According to PET-OMat-S (machine-learned potential), CoRuPd2Si2 [P-4m2] (remark: doubtful: the cell and its end members may not have kept one structure) has a mixing energy relative to CoPdSi and RuPdSi in the P4/nmm structure of -10.57 meV per atom.

According to DFT-PBEsol, tetragonal Co3RuPd4Si4 [#121] (remark: doubtful: the cell and its end members may not have kept one structure) has a mixing energy relative to CoPdSi and RuPdSi in the P4/nmm structure of 7.843 meV per atom.